Crystal & Theory & Remark & Forward reaction barrier relative to the local minimum directly before the TS [eV] & Reverse barrier from the local minimum just after the transition state [eV] \\
\hline
reaction NH* → H* + N* on tetragonal MoSi2(112) & non-spin-polarized r2SCAN+rVV10//rev-vdW-DF2 & the same calculation in rev-vdW-DF2 missed its lab check; these minima needn't be the lowest & 1.375 & 0.668 \\
the reaction CHCHO* → HCO* + CH* on Mo(111) & non-spin-polarized r2SCAN+rVV10//rev-vdW-DF2 in VASP & the same calculation in rev-vdW-DF2 missed its lab check; these minima needn't be the lowest & 0.523 & 0.404 \\
reaction CHNH* → CNH* + H* on δ-Ni2Si(100) & non-spin-polarized r2SCAN+rVV10//rev-vdW-DF2 & the same calculation in rev-vdW-DF2 missed its lab check; these minima needn't be the lowest & 0.055 & 0.374 \\
CHCCHC* → CCHC* + CH* on Ir(111) & non-spin-polarized r2SCAN+rVV10//rev-vdW-DF2 in VASP & the same calculation in rev-vdW-DF2 missed its lab check; these minima needn't be the lowest & 0.090 & 1.199 \\
surface reaction C$_{2}$H$_{5}$(ads) → CH$_{3}$(ads) + CH$_{2}$(ads) on NbSi$_{2}$(10$\bar{1}$2) & non-spin-polarized r2SCAN+rVV10//rev-vdW-DF2 & the same calculation in rev-vdW-DF2 missed its lab check; these minima needn't be the lowest & 1.887 & 0.663 \\
CH$_{3}$CH$_{2}$CH$_{2}$CH$_{2}$* → CH$_{3}$CH$_{2}$CH$_{2}$CH* + H* step on a TiN(100) slab & non-spin-polarized r2SCAN+rVV10//rev-vdW-DF2 & the same calculation in rev-vdW-DF2 missed its lab check; these minima needn't be the lowest & 1.004 & 0.332 \\
surface reaction SiH$_{3}$N(CH$_{3}$)$_{2}$(ads) → N(CH$_{3}$)$_{2}$(ads) + SiH$_{3}$(ads) on ScSi(010) & non-spin-polarized r2SCAN+rVV10//rev-vdW-DF2 & the same calculation in rev-vdW-DF2 missed its lab check; these minima needn't be the lowest & 0.221 & 0.403 \\
CH$_{3}$N* → CH$_{2}$N* + H* step on a TiSi(210) slab & non-spin-polarized r2SCAN+rVV10//rev-vdW-DF2 & the same calculation in rev-vdW-DF2 missed its lab check; these minima needn't be the lowest & 0.791 & 0.141 \\
the reaction cyclo[C(O)CCHCHCH]* → CHCHCHCCO* on Cu(111) & non-spin-polarized r2SCAN+rVV10//rev-vdW-DF2 & the same calculation in rev-vdW-DF2 missed its lab check; these minima needn't be the lowest & 1.462 & 0.673 \\
reaction Mo(NH2)F3* + H* → Mo(NH2)F2* + HF* on β-Mo2N(001) & non-spin-polarized r2SCAN+rVV10//rev-vdW-DF2 & the same calculation in rev-vdW-DF2 missed its lab check; these minima needn't be the lowest & 1.882 & 0.310 \\
the reaction C2H5* + O* → C2H4* + OH* on Rh(211) & non-spin-polarized r2SCAN+rVV10//rev-vdW-DF2 in VASP & the same calculation in rev-vdW-DF2 missed its lab check; these minima needn't be the lowest & 0.864 & 1.015 \\
reaction Si3H8* → SiH3SiHSiH3* + H* on MnP-type RhSi(011) & non-spin-polarized r2SCAN+rVV10//rev-vdW-DF2 & the same calculation in rev-vdW-DF2 missed its lab check; these minima needn't be the lowest & 0.238 & 1.061 \\
C$_{2}$H$_{2}$* → CHC* + H* step on an Al$_{3}$Ti(110) slab & non-spin-polarized r2SCAN+rVV10//rev-vdW-DF2 in VASP & the same calculation in rev-vdW-DF2 missed its lab check; these minima needn't be the lowest & 0.469 & 0.097 \\
SiFI* → SiF* + I* step on a PtSi(011) slab & non-spin-polarized r2SCAN+rVV10//rev-vdW-DF2 in VASP & the same calculation in rev-vdW-DF2 missed its lab check; these minima needn't be the lowest & 0.070 & 0.666 \\
the reaction H2* → 2 H* on CoSi2(110) & non-spin-polarized r2SCAN+rVV10//rev-vdW-DF2 in VASP & the same calculation in rev-vdW-DF2 missed its lab check; these minima needn't be the lowest & 0.190 & 0.431 \\
decomposition of surface-bound NCCN to surface-bound CCN and nitrogen adatom on Ru(0001) & non-spin-polarized r2SCAN+rVV10//rev-vdW-DF2 & the same calculation in rev-vdW-DF2 missed its lab check; these minima needn't be the lowest & 0.523 & 0.306 \\